DFT results

* tetragonal Ge2HfTiO6 in No. 107, under 6 GPa: PBEsol cell parameter a 5.425 Å, lattice parameter c 8.229 Å, crystal density 6.414 g cm⁻³, mean NN distance 1.949 Å